Computed values

Compound; System; Functional; Remark; ⁹¹Zr isotropic hyperfine coupling constant [MHz]
baddeleyite (ZrO₂); N–Cl complex (N_O–Cl_O), charge +1, spin 1/2, on the O site with 3 Zr at a mean 2.09 Å and the O site with 3 Zr at a mean 2.09 Å, about C1 symmetry, nucleus: Zr with 6 O at 2.06 to 2.30 Å and 1 N at 2.16 Å, 2.16 Å from the atom with the most spin; r2SCAN on HSE06 geometries; "this charge is never the stable one; the isotropic part is numerically unsure by about 3 MHz; the isotropic part lacks core polarization; in a test radical the isotropic part was over 25% off the all-electron value"; 13.0